DFT results

The neutral Mg vacancy (next to 2 Cu, 2 La and 8 Mg) in Mg<sub>4</sub>LaCu (P-62m) (54-atom simulation cell) was studied in DFT (LDA), where its density of states within about 0.4 eV of the Fermi level equals 0.631 states/eV per atom.

Within DFT (r2SCAN), the neutral Rh vacancy (site 1 of 3) in Y<sub>4</sub>Rh<sub>3</sub>Pt (P4/mmm) (32-atom simulation cell) is found to have a density of states within about 0.4 eV of the Fermi level of 0.491 states/eV per atom.

Within hybrid DFT (HSE06), As incorporated on the S sublattice in AgCu<sub>2</sub>GaS<sub>4</sub> (I-42m) (1 in every 16 substituted) is found to have a density of states within about 0.4 eV of the Fermi level of 0.450 states/eV per atom.

Mg<sub>12</sub>In<sub>3</sub>Bi (P4/mmm) was studied in r2SCAN+SOC (remark: doubtful), where its density of states within about 0.4 eV of the Fermi level equals 0.350 states/eV per atom.

Sb incorporated on the Se sublattice (6-fold site) in Ge<sub>2</sub>Se<sub>3</sub> (R-3m) (1 in every 21 substituted) was studied in vdW-DF3-opt2, where its density of states within about 0.4 eV of the Fermi level equals 0.422 states/eV per atom.

Mn2FeAl (Fm-3m) was studied in WC (remark: not the ground state), where its density of states within about 0.4 eV of the Fermi level equals 1.138 states/eV per atom, its spin polarisation near the Fermi level equals 27.21 % and its largest spin moment on one atom equals 2.458 μB.

Within WC, Sr<sub>2</sub>Pt<sub>3</sub>AgSn<sub>4</sub> (P-4m2) is found to have a density of states within about 0.4 eV of the Fermi level of 0.462 states/eV per atom.

Nb incorporated on the Ta sublattice in TiTa<sub>2</sub>B<sub>4</sub> (Immm) (1 in every 10 substituted) was studied in AM05, where its density of states within about 0.4 eV of the Fermi level equals 0.193 states/eV per atom.

Ti<sub>6</sub>InSb<sub>2</sub> (P-62m) was studied in SCAN, where its density of states within about 0.4 eV of the Fermi level equals 0.741 states/eV per atom.

Within DFT (PBEsol), the neutral Ti vacancy (8-fold site) in Ti<sub>3</sub>IrCo<sub>2</sub> (P4/mmm) (24-atom simulation cell) is found to have a density of states within about 0.4 eV of the Fermi level of 1.035 states/eV per atom and a spin polarisation near the Fermi level of 3.71 %.

A neutral Sn-on-Mn antisite in MnCo2Sn (P4/mmm) (32-atom cell) was studied in DFT (r2SCAN), where its density of states within about 0.4 eV of the Fermi level equals 0.563 states/eV per atom, its spin polarisation near the Fermi level equals -5.75 %, its net spin moment of the cell equals 38.66 μB and its largest spin moment on one atom equals 3.554 μB.

Within rMS-RPBEl, Sr incorporated on the Ag sublattice in L12 Pt<sub>3</sub>Ag (Pm-3m) (1 in every 8 substituted) is found to have a density of states within about 0.4 eV of the Fermi level of 0.890 states/eV per atom.

S substituting for Cl in a sheet of RuTlOCl4 (1 in 16) was studied in DFT (r2SCAN), where its density of states within about 0.4 eV of the Fermi level equals 0.365 states/eV per atom.

Ce substituting for Ti in ε-Ti2N (P42/mnm) (6.25% Ce) was studied in PBEsol+SOC, where its density of states within about 0.4 eV of the Fermi level equals 0.706 states/eV per atom.

Neutral antisite Y on the Sc sublattice in Y<sub>2</sub>Sc<sub>2</sub>Ge<sub>2</sub>N (I4/mmm) (35-atom simulation cell) was studied in DFT (r2SCAN), where its density of states within about 0.4 eV of the Fermi level equals 0.600 states/eV per atom.

Mo incorporated on the vanadium sublattice (site 3 of 3) in HfV<sub>3</sub>In<sub>2</sub>C<sub>2</sub> (P3m1) (1 in every 12 substituted) was studied in DFT (PBEsol), where its density of states within about 0.4 eV of the Fermi level equals 0.627 states/eV per atom.

Within DFT (r2SCAN), a neutral interstitial H atom in Au<sub>2</sub>Bi<sub>3</sub> (P6<sub>3</sub>/mmc) (30-atom simulation cell) is found to have a density of states within about 0.4 eV of the Fermi level of 0.359 states/eV per atom.

VRuGa (I4mm) was studied in hybrid DFT (HSE06), where its density of states within about 0.4 eV of the Fermi level equals 0.363 states/eV per atom.

MAX-phase Ti<sub>2</sub>GaC was studied in r2SCAN-L, where its density of states within about 0.4 eV of the Fermi level equals 0.387 states/eV per atom.

Within BEEF-vdW, Ir<sub>2</sub>AuZn<sub>3</sub> (Cmmm) is found to have a density of states within about 0.4 eV of the Fermi level of 0.232 states/eV per atom.

Within DFT (LDA), the neutral Zr vacancy (11-fold site) in Zr<sub>6</sub>VSb<sub>2</sub> (P31m) (27-atom simulation cell) is found to have a density of states within about 0.4 eV of the Fermi level of 0.979 states/eV per atom.

In<sub>4</sub>Sb<sub>2</sub>Te<sub>9</sub> (C2/m) was studied in PBEsol+D3(BJ), where its density of states within about 0.4 eV of the Fermi level equals 0.318 states/eV per atom.

VMoRu (P4/nmm) was studied in DFT (PBEsol), where its density of states within about 0.4 eV of the Fermi level equals 0.770 states/eV per atom.

Al incorporated on the Sn sublattice in Ti<sub>2</sub>Sn (P6<sub>3</sub>/mmc) (1 in every 12 substituted) was studied in DFT (r2SCAN) (remark: doubtful: the average over energy may be far from the value at the Fermi level itself, and can even change the other way), where its density of states within about 0.4 eV of the Fermi level equals 0.791 states/eV per atom.

Within r2SCAN+rVV10+SOC, TaTi4WRu6 (Imm2) is found to have a density of states within about 0.4 eV of the Fermi level of 0.759 states/eV per atom.

Al substituting for Sn in MgAg2Sn (P4/mmm) (1 in 8) was studied in r2SCAN+SOC, where its density of states within about 0.4 eV of the Fermi level equals 0.278 states/eV per atom.

A neutral Rh vacancy (4-fold site) in SrRh6SbAs3 (P-6m2) (33-atom cell) was studied in r2SCAN+SOC, where its density of states within about 0.4 eV of the Fermi level equals 0.488 states/eV per atom.

Within hybrid DFT (HSE06), the neutral O vacancy in cubic quadruple perovskite Mn<sub>7</sub>CdO<sub>12</sub> (40-atom simulation cell) is found to have a density of states within about 0.4 eV of the Fermi level of 0.062 states/eV per atom, a spin polarisation near the Fermi level of 99.53 %, a net spin moment of the cell of 56 μB and a largest spin moment on one atom of 4.067 μB.

Within DFT (PBEsol), La incorporated on the Sr sublattice (site 2 of 2) in Sr<sub>3</sub>NbAl<sub>2</sub>O<sub>9</sub> (P-3m1) (16.7% La doping) is found to have a density of states within about 0.4 eV of the Fermi level of 0.285 states/eV per atom.

Within optPBE-vdW, HfRh2Zn (Fm-3m) is found to have a density of states within about 0.4 eV of the Fermi level of 0.286 states/eV per atom.

Within DFT (r2SCAN), Pb incorporated on the Mg sublattice (15-fold site) in CaMg<sub>6</sub>Zn<sub>6</sub> (P6/mmm) (1 in every 18 substituted) is found to have a density of states within about 0.4 eV of the Fermi level of 0.309 states/eV per atom.

Within rev-vdW-DF2, Al incorporated on the Sn sublattice in SnSi<sub>7</sub> (P2<sub>1</sub>/m) (1 in every 8 substituted) is found to have a density of states within about 0.4 eV of the Fermi level of 0.117 states/eV per atom.